First-principles data

When interstitial S in MgS in R3m is calculated with r2SCAN with HSE06 band edges, the ZPL energy for hole capture by the -2 charge state is 2.78 eV, the lattice relaxation energy for hole capture by the -2 charge state is 0.92 eV, the luminescence band maximum for radiative capture of a hole by the defect with charge -2 is 1.85 eV and the luminescence band width at room temperature for capture of a hole by the defect with charge -2 is 0.54 eV.

When Ga on Si's site next to Hf on Si's site in α-quartz SiO2 in P3221 is calculated with HSE06 hybrid DFT (remark: Ga_Si–Hf_Si(+1) has rearranged away from the named sites; the host may rearrange around Ga_Si–Hf_Si(+1)), the total magnetic moment in charge state +1 is 2 Bohr magnetons.

We ran r2SCAN+rVV10 with HSE06 band edges on Te vacancy in Cd2ZnTe3 in Cc (site 4a at 0.14 0.08 0.38) (remark: further charges may be stable) and found that its (0/+2) thermodynamic transition level above the valence band edge is 0.71 eV, its (0/+2) thermodynamic transition level below the conduction band edge is 1.05 eV, its (−2/0) thermodynamic transition level above the valence band edge is 1.43 eV and its (−2/0) thermodynamic transition level below the conduction band edge is 0.34 eV.

We ran r2SCAN meta-GGA on the (11-20) surface of PuRu3B2 in P6/mmm (ending in 2 Ru over PuRuB2) and found that its vacuum work function is 4.00 eV.

When the C_{N}–v_{N} center in wurtzite aluminium nitride in P63mc is calculated with HSE06 hybrid DFT, the (+2/+3) thermodynamic transition level above the valence band edge is 0.13 eV, the (+2/+3) thermodynamic transition level below the conduction band edge is 5.46 eV, the (+1/+2) thermodynamic transition level above the valence band edge is 1.43 eV, the (+1/+2) thermodynamic transition level below the conduction band edge is 4.17 eV, the (0/+1) thermodynamic transition level above the valence band edge is 1.50 eV and the (0/+1) thermodynamic transition level below the conduction band edge is 4.10 eV.

When Al_{Ge} in cristobalite-like germanium(IV) selenide in I-42d (growth conditions giving the lowest defect formation energy) is calculated with r2SCAN+rVV10 with HSE06 band edges (remark: further charges may be stable), the defect formation energy with EF halfway between the VBM and CBM is 0.03 eV.

When vacancy-assisted diffusion of substitutional N on O sites in θ-aluminum(III) oxide (charge state -1) is calculated with r2SCAN meta-GGA (remark: At the highest saddle the closed shell isn't the lowest electronic state; this method missed its lab check), the migration energy along the [0 1 0] direction is 4.72 eV.

We ran r2SCAN meta-GGA on a (010)-oriented MnTiVSe2S2 surface in Cm (terminated by MnTiVSe2S2 over MnTiVSe2S2) and found that its surface formation energy is 0.71 J/m².

When a (001)-oriented Ti5NbBi2 surface in P-4m2 (terminated by Ti over Bi) is calculated with r2SCAN meta-GGA, the vacuum work function is 3.04 eV.

When a (010) slab of anduoite (ruthenium diarsenide) (terminated by As over Ru) is calculated with r2SCAN meta-GGA, the surface formation energy is 1.44 J/m².

We ran r2SCAN meta-GGA on the (100) surface of HfTaN in P4/nmm (ending in half a plane of HfTaN over HfTaN) and found that its out-of-plane displacement of outer hafnium atoms (positive away from the slab centre) is -0.34 Å, its out-of-plane displacement of outer tantalum atoms (positive away from the slab centre) is -0.05 Å and its out-of-plane displacement of outer nitrogen atoms (positive away from the slab centre) is -0.25 Å.

When a random solid solution of YNb0.65Ta0.35O4 in C2/c is calculated with r2SCAN meta-GGA, the ΔHf is -3.50 eV per atom.